Computed values

Task: estimate the GGA-PBEsol result for the (100) surface of CaRuNiSi2 (space group I-4m2) (7.9 Å film).
Answer: DOS within ~0.2 eV of E_F 0.501 states/eV per atom

Task: estimate the DFT-LDA result for Ag2SeTe2(100) surface (space group C2/m) (film 13.8 angstroms in thickness).
Answer: DOS within ~0.2 eV of E_F 0.455 states/eV per atom

Q: What does PBEsol+D3(BJ) give for AuSn(110) surface (space group Pm-3m) (film 7.4 angstroms in thickness)?
A: The DOS within ~0.2 eV of E_F is 0.450 states/eV per atom.

Q: What does r2SCAN+SOC give for MoNTa(110) surface (space group P4/nmm) (film 8.7 angstroms in thickness)?
A: The DOS within ~0.2 eV of E_F is 0.420 states/eV per atom.

Task: estimate the AM05 result for Au5Cu3 (space group P4/mmm).
Answer: DOS within ~0.2 eV of E_F 0.294 states/eV per atom

Q: What does GGA-PBEsol give for MoNb (space group Pm-3m)?
A: The DOS within ~0.2 eV of E_F is 0.565 states/eV per atom, the average v_F is 8.646 10⁵ m/s, the isotropic shear modulus μ (Hill approximation) is 89.07 GPa, the E_VRH is 236.9 GPa, the elastic constant C11 is 408.2 GPa and the elastic constant C12 is 144.0 GPa.

Q: What does r²SCAN give for IrTi3(110) surface (space group Fm-3m) (film 6.6 angstroms in thickness)?
A: The DOS within ~0.2 eV of E_F is 1.418 states/eV per atom.

Task: estimate the GGA-PBEsol result for the (101) surface of MgSc5Pt4 (space group P4/mmm) (9.8 Å film).
Answer: DOS within ~0.2 eV of E_F 0.820 states/eV per atom

Task: estimate the r²SCAN result for AgPt(110) surface (space group P4/nmm) (film 5.9 angstroms in thickness).
Answer: DOS within ~0.2 eV of E_F 0.714 states/eV per atom

Q: What does GGA-PBEsol give for Hf5Pd3 (space group P4/mmm)?
A: The DOS within ~0.2 eV of E_F is 0.814 states/eV per atom, the isotropic shear modulus μ (Hill approximation) is 50.63 GPa, the E_VRH is 136.3 GPa, the elastic constant C11 is 205.5 GPa, the elastic constant C12 is 100.8 GPa and the elastic constant C13 is 132.4 GPa.

Task: estimate the HSE result for ordered Hf1.5Zr0.5Co(110) surface (space group Pmc21) (film 3.8 angstroms in thickness).
Answer: DOS within ~0.2 eV of E_F 0.986 states/eV per atom

Task: estimate the r2SCAN-L result for MoTa5 (space group P-3m1).
Answer: DOS within ~0.2 eV of E_F 1.116 states/eV per atom

Task: estimate the mBEEF result for In2Te (space group C2/m).
Answer: DOS within ~0.2 eV of E_F 0.216 states/eV per atom

Task: estimate the optB88-vdW result for the (100) surface of Pd7InSb2 (space group I4/mmm) (4.0 Å film).
Answer: DOS within ~0.2 eV of E_F 0.618 states/eV per atom

Task: estimate the OFR2 result for the (100) surface of Ta2Co2Al (space group P4/mbm) (13.6 Å film).
Answer: DOS within ~0.2 eV of E_F 0.757 states/eV per atom

Task: estimate the r²SCAN result for Pd4Ti4Zn(001) surface (space group I4/mmm) (film 7.6 angstroms in thickness).
Answer: DOS within ~0.2 eV of E_F 1.043 states/eV per atom

Q: What does HSE give for AlCaZn3(100) surface (space group I4mm) (film 6.2 angstroms in thickness)?
A: The DOS within ~0.2 eV of E_F is 0.486 states/eV per atom.

Task: estimate the SOGGA result for the (10-10) surface of Mn2Ga2Sn (space group P-3m1) (11.3 Å film).
Answer: DOS within ~0.2 eV of E_F 0.740 states/eV per atom, spin polarization P close to the Fermi level -40.01 % and largest on-site spin moment 3.632 μ_B

Q: What does HSE give for Ta5W4Zn(101) surface (space group P4/mmm) (film 9.5 angstroms in thickness)?
A: The DOS within ~0.2 eV of E_F is 0.455 states/eV per atom.

Q: What does BLYP give for the (010) surface of CaCuIn2 (space group Cmcm) (10.6 Å film)?
A: The DOS within ~0.2 eV of E_F is 0.379 states/eV per atom.

Q: What does WC give for the (100) surface of TaNb5W2 (space group I4/mmm) (11.4 Å film)?
A: The DOS within ~0.2 eV of E_F is 1.046 states/eV per atom.

Q: What does r²SCAN give for Ga4PdSc5(110) surface (space group P4/mmm) (film 9.4 angstroms in thickness)?
A: The DOS within ~0.2 eV of E_F is 0.746 states/eV per atom.

Q: What does HSE give for Pt5Sn(100) surface (space group C2/m) (film 16.7 angstroms in thickness)?
A: The DOS within ~0.2 eV of E_F is 0.643 states/eV per atom.

Task: estimate the DFT-LDA result for FeGeMn (space group Pmmn).
Answer: DOS within ~0.2 eV of E_F 0.691 states/eV per atom, spin polarization P close to the Fermi level -39.64 % and largest on-site spin moment 2.710 μ_B